Computed values

Formula; Method; Remark; Result
F-43m SiC(110) on F-43m CdSe(110); r2SCAN+rVV10; -; "separation work 1.34 J/m2; minimum interfacial distance 2.23 Å; interface dipole (ID) 0.51 eV"
NdTe(100)/CdO(100) stack; r2SCAN+rVV10; this method failed a lab check: work of separation; separation work 1.65 J/m2
interface between CuZn(110) and Zr-terminated ZrB2(0001) (aluminium diboride type); r2SCAN+rVV10; -; "ideal work of separation (W_sep) 3.78 J/m2; adhesion work (no more than twice the surface energy of the metal) 3.23 J/m2; Young–Dupré contact angle 0 degrees; interfacial distance 2.39 Å"
ZrAl3(101)/cubic ZrO2(110) stack; r2SCAN+rVV10; this method failed a lab check: work of separation; separation work 1.60 J/m2
Mo(110) on C(111) (diamond structure); r2SCAN+rVV10; this method failed its lab check; "ideal work of separation (W_sep) 2.88 J/m2; adhesion work (no more than twice the surface energy of the metal) 2.88 J/m2; Young–Dupré contact angle 98 degrees"
La2SiO5(100)/GeSe(100) stack; r2SCAN+rVV10; -; "separation work 0.68 J/m2; minimum interfacial distance 1.91 Å; interface dipole (ID) -1.69 eV"
AuSn4(001)/BaAu2O4(101) stack; r2SCAN+rVV10; this method failed a lab check: work of separation; separation work 2.46 J/m2
hexagonal NbN(10-11)/Sb2Se3(100) stack; r2SCAN+rVV10; this method failed a lab check: work of separation; separation work 2.33 J/m2